When the scandium indium sulfide Sc$_2$In$_2$S (#166) is calculated with r2SCAN+SOC, the formation energy per atom is -1.05 eV per atom.
We ran GGA-PBEsol on HfVS$_2$Se$_2$ (#12) (remark: doubtful: it includes the strain energy of another functional's geometry) and found that its formation energy per atom is -1.12 eV per atom.
When SrLaPt2As2 (P-3m1) is calculated with BEEF-vdW (remark: doubtful: it includes the strain energy of another functional's geometry), the formation energy per atom is -1.16 eV per atom.
We ran HSE06 hybrid DFT on YAlO3 (Pnma) and found that its formation energy per atom is -3.48 eV per atom. In experiments on YAlO3 (Pnma), the formation enthalpy is -1813.4 kJ/mol (perovskite, 298 K).
When Na$_2$ZnPH (#11) is calculated with r2SCAN meta-GGA, the formation energy per atom is -0.43 eV per atom.
We ran DFT-LDA on the hafnium nickel silicide HfNi$_2$Si$_2$ (#129) (remark: doubtful: it includes the strain energy of another functional's geometry) and found that its formation energy per atom is -0.84 eV per atom.
When intermetallic ZrTa$_3$Ga$_2$ (#42) is calculated with AM05 (remark: doubtful: it includes the strain energy of another functional's geometry), the formation energy per atom is -0.32 eV per atom.
We ran r2SCAN+rVV10 on the titanium iron ruthenium silicide Ti$_3$Fe$_5$RuSi$_3$ (#44) and found that its formation energy per atom is -0.61 eV per atom.
When Cu$_2$AgInP$_2$O$_8$ (#12) is calculated with GAM (remark: doubtful: it includes the strain energy of another functional's geometry), the formation energy per atom is -1.39 eV per atom.
When intermetallic Fe$_3$Co$_2$Ni$_5$ (#156) is calculated with HSE06 hybrid DFT (remark: doubtful), the formation energy per atom is -0.02 eV per atom.
We ran vdW-DF2 on Sc3Cu4Si2 (P-62m) (remark: doubtful: it includes the strain energy of another functional's geometry) and found that its formation energy per atom is -0.40 eV per atom.
When the gallium aluminum phosphide Ga$_2$Al$_3$P$_5$ (#8) is calculated with GGA-PBEsol, the formation energy per atom is -0.50 eV per atom.